Simulation summary

| compound | symmetry | system | method | remark | result |
|---|---|---|---|---|---|
| CuLuSrSe3 | Cmcm | (0 0 1) surface plane | DFT (r2SCAN) | - | E_surf 0.60 J m-2 |
| Ti2WGa | Fm-3m | (110) surface, slab: large | DFT (r2SCAN) | - | Ead of F using r²SCAN -2.394 eV |
| Co2Tb3Ge4 | C2/m | - | DFT (r2SCAN) | - | volumetric mass density 8.65 g/cm^3; energy relative to competing phases 16 meV/atom; DOS at the Fermi level 0.46 per eV per atom |
| Al7YN8 | Cm | beryllium incorporated on the aluminum sublattice | r2SCAN, against HSE06's band edges | - | position of the defect's donor level below E_CBM 3.13 eV; depth of the defect's deepest level from the nearer band edge 1.58 eV; acceptor charge transition level referenced to the VBM 1.58 eV; classical capture barrier height in the configuration coordinate diagram 1.08 eV; acceptor PL peak energy 2.01 eV |
| WSrN3 | P1 | - | G0W0 with spin-orbit coupling | - | computed E_gap 1.98 eV |
| ZrBaTeO6 | P312 | - | r2SCAN+rVV10 | - | rigidity modulus 38 GPa; Young modulus 101 GPa |
| ZnCd2CaTe4 | I-4 | - | r2SCAN+rVV10 | with most of the surface rearranged | elongation of the equilibrium crystal habit 1; Wulff shape flatness 1.04; largest {hkl} Wulff area fraction 63 %; Wulff-shape surface energy Σγ_hkl A_hkl/ΣA_hkl 0.38 J m-2; E_f of a 5 nm nanoparticle -0.642 eV per atom; particle sphericity from the Wulff construction 0.91 |
| Al7Cr | Fm-3m | - | revTPSS | - | maximum on-site magnetic moment 2.90 Bohr magnetons; magnetisation μ0M 0.31 T; magnitude of the spin polarisation P at the Fermi energy 4 %; energy advantage of parallel spin alignment over the best alternative arrangement 149 meV per magnetic atom |
| In2Pd8S | P4/mmm | - | DFT (r2SCAN) | - | enthalpy of formation -0.45 eV per atom |
| KAs | P212121 | - | r2SCAN+rVV10 | - | compression modulus 20 GPa |
| BiY3Ba8Sb4O24 | Pm-3m | - | r2SCAN+rVV10 | - | volumetric mass density 6.73 g/cm^3; energy relative to competing phases 3 meV/atom; E_coh 5.65 eV per atom |
| CdZn2Se3 | Cc | K on Zn's site | r2SCAN+rVV10, against HSE06's band edges | - | acceptor charge transition level referenced to the VBM 0.65 eV; depth of the defect's deepest level from the nearer band edge 0.65 eV |